First-principles data

SrNiCoF6 (space group P-31c) by r2SCAN+U -> V$_{zz}$(F) -5.75 ×10²¹ V/m², asymmetry parameter of the electric field gradient at F 0.42
Y5Pt2In (space group I4/mcm) by r2SCAN meta-GGA -> ρλ product along the least favorable axis 25.1 ×10⁻¹⁶ Ω m², degree of spin polarization of the current -9 %